Calculated properties

Task: estimate the HSE06 result for YbP (space group Fm3̄m).
Answer: local spin moment on Yb 1.00 μ_B
When it is measured, the ordered moment is 0.79 μB (for Yb).

Q: What does LAK give for zircon-type YbVO₄?
A: The local spin moment on Yb is 0.97 μ_B.